| formula | space group | theory | θD from the mean sound velocity [K] |
|---|---|---|---|
| orthorhombic In₃P₂Sb | Cmc2₁, no. 36 | DFT-PBEsol | 245.8 |
| monoclinic Sn₂HgO₂Cl₂ | C2/m, no. 12 | MACE-MPA-0 (machine-learned potential) | 141.2 |
| orthorhombic VFe₂Pt₆ | Fmmm, no. 69 | MACE-MPA-0 (machine-learned potential) | 321.3 |
| orthorhombic Ti₂NbIn | Cmcm, no. 63 | DFT-PBEsol | 351.9 |
| tetragonal Na₂CuCaYS₄ | P4̄2m, no. 111 | PET-OMAD-S (machine-learned potential) | 269.4 |
| tetragonal Ti₅Cu₂Ni | I4/mmm, no. 139 | DFT-PBEsol | 290.4 |
| triclinic RbK₂Br₃ | P1, no. 1 | DFT-PBEsol | 151.4 |
| orthorhombic BaZn₂Ge₂O₇ | Cmcm, no. 63 | MACE-MPA-0 (machine-learned potential) | 313.3 |
| Zr3AlN | Cmcm | DFT-PBEsol | 500.0 |
| monoclinic Ti₈Pd₂CoCu | C2/m, no. 12 | EAM (force field) | 294.5 |
| tetragonal Sr₃BeN₂O | P4/mmm, no. 123 | DFT-PBEsol | 371.0 |
| MoPdSe4 | P21/c | SevenNet-l3i5 (machine-learned potential) | 228.8 |
| orthorhombic Sc₃CAs | Cmcm, no. 63 | DFT-PBEsol | 516.5 |
| orthorhombic ZrV₂Mn | Immm, no. 71 | DFT-PBEsol | 335.3 |
| orthorhombic WSiGe | Amm2, no. 38 | PET-OMAD-S (machine-learned potential) | 404.4 |
| hexagonal Y₆NiGe₂ | P6̄2m, no. 189 | DFT-PBEsol | 255.7 |
| Cr5WOs2S8 | P1 | MACE-MPA-0 (machine-learned potential) | 295.5 |
| orthorhombic Cs₂Ni₃Te₄ | Fmmm, no. 69 | DFT-PBEsol | 134.8 |
| monoclinic Cs₂LaBiSe₄ | P2/m, no. 10 | DFT-PBEsol | 185.2 |
| InGa2BAs4 | Cm | MACE-MPA-0 (machine-learned potential) | 279.3 |
| trigonal Mg₄SiGeO₈ | P3m1, no. 156 | DFT-HSE06 | 640.7 |
| tetragonal MgLi₂SiSe₄ | I4̄2m, no. 121 | DFT-r2SCAN | 261.1 |
| orthorhombic TiRh₂Sn | Immm, no. 71 | DFT-PBEsol | 375.6 |
| monoclinic Ti₃MoC₄ | C2/m, no. 12 | DFT-PBEsol | 909.0 |
| In4PAsSb2 | Amm2 | DFT-PBEsol | 217.4 |
| ZrNb2Mo2 | Cmcm | DFT-PBEsol | 291.2 |
| monoclinic Y₂ZnSi | C2/m, no. 12 | DFT-r2SCAN | 313.9 |
| trigonal BaAlAsPO₈ | P3m1, no. 156 | MACE-MPA-0 (machine-learned potential) | 421.5 |
| monoclinic LaInZnTe₃ | P2₁/m, no. 11 | DFT-HSE06 | 151.8 |
| monoclinic InPd₂SnBi | C2/m, no. 12 | DFT-r2SCAN | 192.3 |
| cubic Mg₃CdS₄ | P4̄3m, no. 215 | DFT-HSE06 | 316.9 |
| cubic Mg₃BePo₄ | P4̄3m, no. 215 | DFT-HSE06 | 166.0 |